Calculations on Sc<sub>4</sub>MoIr<sub>3</sub> [I4/mmm, #139] with HSE06 (remark: doubtful) yield a magnetization M of 0.3 Bohr magnetons per atom.

With r2SCAN, we obtain for double perovskite Ba2CdWO6 [Fm-3m] a K<sub>0</sub> of 135 GPa.

Calculations on Y<sub>2</sub>ReRu<sub>2</sub> [Immm, #71] with r2SCAN yield a D<sub>calc</sub> of 9.319 g/cc, a mean nearest-neighbour distance of 2.716 angstrom, a cell length a of 4.014 angstrom, a b of 5.574 angstrom, a cell parameter along the c axis of 9.017 angstrom and an average Re-site bond length (4 nearest neighbors) of 2.510 angstrom.

With SevenNet-l3i5 (machine-learned potential), we obtain for CoNi4 [R-3m] a K<sub>0</sub> of 225 GPa.